Crystal	Case	Functional	Remark	Result
ZrSiO4 (amorphous)	one triplet O2 molecule, at one cell's bottleneck, in a ring of 5 Zr, 4 Si and 9 O atoms, centred 2.01 Å from the nearest atom of the undisturbed glass, closest contact O to O 2.44 Å	r2SCAN+rVV10	a learned potential made the glass; bonds of the glass change; the search can miss sites where the gas takes an electron or reacts	length of the hop over the barrier 5.0 Å; largest net move of an atom of the glass in the hop over the barrier 0.2 Å; barrier of that single hop from its shallower side (at coarser settings) 0.72 eV; barrier of that single hop from its deeper side (at coarser settings) 0.72 eV
4H-carborundum	complex of a fluorine interstitial defect and magnesium on the silicon site, 4H polytype, charge +1, spin 1, on the quasi-cubic site of Si, about Cs symmetry, nucleus: Si with 4 C at 1.85 to 1.89 Å, 1.85 Å from the atom with the most spin, mean of 2 alike, the lower in isotropic coupling's size of 2 such	DD-PBE0 on HSE06 geometries	the isotropic part lacks core polarization	isotropic ²⁹Si hyperfine coupling a 12.2 MHz; axial ²⁹Si hyperfine coupling b (A∥ = a + 2b) -0.12 MHz
initially bare Cu(100), then modified (added Cl: 1.0 per nm²)	recoil ejection of Cu from the surface, kick along the outward normal to the Cu atom, which has 8 Cu-Cu and 1 Cu-Cl bonds to the surface and lies 1.67 Å below the highest atom, 1.01 nm² cell at 0 K, one trajectory after a recoil of 5.337 eV	r2SCAN molecular dynamics	-	kinetic energy of the Cu along the normal (at 14.33 fs) 4.81 eV; kinetic energy of the Cu along the normal (at 26.5 fs) 3.95 eV; kinetic energy of the Cu along the normal (at 42.7 fs) 3.00 eV; kinetic energy of the Cu along the normal (at 60.83 fs) 2.24 eV; kinetic energy of the Cu along the normal (at 82.05 fs) 1.51 eV; kinetic energy of the Cu along the normal (at 107.79 fs) 0.91 eV
a Ge vacancy near the interface of Al2O3 on Ge(001)	7.6 Å into the Ge from interface 1, the upper (001) face of Ge against Al2O3, at a site bonded to 4 Ge, Fermi level at the VBM of Ge, against Ge	r2SCAN	one site in one model; not converged with the cell's size; not checked against measurements	formation energy (charge 0) 2.56 eV; formation energy (charge -1) 2.39 eV; formation energy (charge -2) 2.36 eV